DFT results

Y3Ni2Zn9 (011) surface (Immm), no spin; DFT (r2SCAN); E_vac − E_F 3.96 eV
Ni9O10 (P-1); r2SCAN+U; atomic volume 9.4 Å^3/atom
Ca3Al2O6 (R-3m); DFT (r2SCAN); formation enthalpy -3.20 eV per atom; vs expt.: Ca3Al2O6 (Pa-3): formation enthalpy -3561 kJ/mol (298 K)
MgBeSi2P4 (I-4); DFT (r2SCAN); effective electron mass m_n* in the direction of lowest mass 0.32 m_0; m*_e along the heaviest axis 0.70 m_0; interband spacing to the next-higher band at the electron band edge 0.93 eV; minimum interband spacing to the next-higher band over near-edge electron states 0.89 eV; splitting between the spin-up and spin-down conduction band minima 0.00 eV; smallest principal effective mass of holes 0.63 m_0
KMg5Pt2 (Immm), (013) surface; r2SCAN+rVV10; E_vac − E_F 3.38 eV
HfTaPd6 (113) surface (P4/mmm); DFT (r2SCAN); E_vac − E_F 4.50 eV
Ta6W3Re (113) surface (P2_1/m); DFT (r2SCAN); γ_surf 3.01 J m-2
BaCu3Se3 (Pm-3n); r2SCAN+rVV10; formation enthalpy -0.80 eV per atom
BiSc6S4 (Cmcm), (131) surface; r2SCAN+rVV10 (remark: perhaps lowered by a distortion); γ_surf 1.01 J m-2
CuAu-I ordered InGaAs2 (P-4m2), neutral In vacancy, In-rich; DFT (r2SCAN); formation energy 3.53 eV
Mo13Cr3 (Amm2); DFT (r2SCAN); bulk modulus B 228 GPa
Hf6N5 (C2/m); DFT (r2SCAN); elongation of the crystal's equilibrium form 1.02; flatness of the equilibrium crystal shape 1.008; fraction of the Wulff shape covered by the predominant {hkl} family 66 %; ⟨γ⟩_Wulff 1.66 J m-2; formation energy of a 5 nm nanoparticle -1.546 eV per atom; sphericity of the equilibrium crystal shape 0.82